Compound & Space group & Theory & Mean atomic volume [Å³ per atom] \\
\hline
rhombohedral HI$_2$Sc & R3m & r2SCAN+D4 & 24.0 \\
orthorhombic BrIN$_2$Zr$_2$ & Pmm2 & r2SCAN+D4 & 23.2 \\
monoclinic BaCaI$_4$ (barium calcium iodide) & P2/c & r2SCAN+rVV10 & 43.4 \\
rhombohedral Rb$_2$Pb$_2$O$_3$ (rubidium lead oxide) & R32 & hybrid DFT (HSE06) & 25.0 \\